[r2SCAN+rVV10] BaMn2Te2S (Pmmn, no. 59): ρ_calc = 4.79 g/cm^3, formation energy ΔEcp relative to the most competing phases = 30 meV atom⁻¹, cohesive energy Ec = 4.11 eV atom⁻¹
[r²SCAN] Li3MnGe4As2 (Pmmn, no. 59): ρ_calc = 4.28 g/cm^3, formation energy ΔEcp relative to the most competing phases = 144 meV atom⁻¹, cohesive energy Ec = 3.22 eV atom⁻¹, DOS at EF = 0.13 per eV per atom
[r2SCAN+rVV10] MgCr2ZrTe5 (C2/m, no. 12): ρ_calc = 5.96 g/cm^3, formation energy ΔEcp relative to the most competing phases = 74 meV atom⁻¹, cohesive energy Ec = 3.77 eV atom⁻¹, DOS at EF = 0.32 per eV per atom
[r²SCAN] InGa3O6 (Pna21): ρ_calc = 6.34 g/cm^3, formation energy ΔEcp relative to the most competing phases = 34 meV atom⁻¹, cohesive energy Ec = 4.79 eV atom⁻¹
[r²SCAN] CoRu (P6_3/mmc, no. 194): ρ_calc = 10.69 g/cm^3, cohesive energy Ec = 5.28 eV atom⁻¹, DOS at EF = 1.005 per eV per atom
[r²SCAN] LiCuBe4 (F-43m): ρ_calc = 3.23 g/cm^3, formation energy ΔEcp relative to the most competing phases = 9 meV atom⁻¹, cohesive energy Ec = 3.51 eV atom⁻¹, DOS at EF = 0.16 per eV per atom
[r2SCAN+rVV10] Ag3RuCl6 (R-3): ρ_calc = 4.93 g/cm^3, formation energy ΔEcp relative to the most competing phases = 19 meV atom⁻¹, cohesive energy Ec = 3.12 eV atom⁻¹
[r2SCAN+rVV10] Ge2TaSe4 (P6_3/mmc, no. 194): ρ_calc = 6.79 g/cm^3, formation energy ΔEcp relative to the most competing phases = 19 meV atom⁻¹, cohesive energy Ec = 4.42 eV atom⁻¹, DOS at EF = 0.14 per eV per atom
[r²SCAN] GeV2O7 (R-3c, no. 167): ρ_calc = 3.10 g/cm^3, formation energy ΔEcp relative to the most competing phases = 1 meV atom⁻¹, cohesive energy Ec = 5.59 eV atom⁻¹
[r2SCAN+rVV10] Al2O2(CO3) (Pca21): ρ_calc = 2.96 g/cm^3, formation energy ΔEcp relative to the most competing phases = -1 meV atom⁻¹, cohesive energy Ec = 6.31 eV atom⁻¹
[r²SCAN] Mn2FeCo2 (R-3m, no. 166): ρ_calc = 7.77 g/cm^3, formation energy ΔEcp relative to the most competing phases = 153 meV atom⁻¹, cohesive energy Ec = 4.19 eV atom⁻¹, DOS at EF = 0.68 per eV per atom
[r2SCAN+rVV10] Y3Hf3N7 (Cmcm): ρ_calc = 8.76 g/cm^3, cohesive energy Ec = 7.13 eV atom⁻¹